formula, case, functional, remark, energy above the polar Pca2_1 film [meV per formula unit]
antipolar orthorhombic (Pbca) Hf0.5Zr0.5O2 with Be on 3.12% of the cation sites and compensating vacancies on 1.56% of the O sites, "clamped to the polar phase's (111) plane at -2% biaxial strain, in its own lowest orientation, one quasi-random Zr16Hf15BeO63 cell", DFT (PBEsol), not checked against measurements, -13.3
monoclinic (P21/c) Hf0.5Zr0.5O2 with Al on 6.25% of the cation sites and Ta on 6.25% of the cation sites, "clamped to the polar phase's (001) plane at -2% biaxial strain, in its own lowest orientation, one quasi-random Hf14Zr14Al2Ta2O64 cell", HSE06 on r2SCAN+rVV10 geometries, not checked against measurements, -55.3
polar o-HfO2 with 6.25% of the cations replaced by Sc and 1.56% of the O sites left vacant as compensation, "film constrained in plane to the (001) net of the polar phase, biaxially strained by +3%, own lowest-energy orientation, alloy modeled by one Hf30Sc2O63 SQS", HSE06 on r2SCAN+rVV10 geometries, not checked against measurements, -22.9
polar o-Hf0.5Zr0.5O2 with 12.5% of the cations replaced by La and 3.12% of the O sites left vacant as compensation, "film constrained in plane to the (001) net of the polar phase, biaxially strained by +2%, own lowest-energy orientation, alloy modeled by one Hf14Zr14La4O62 SQS", DFT-LDA, not checked against measurements; the polar phase is strongly distorted; the best-oriented polar phase is strongly distorted, -11.7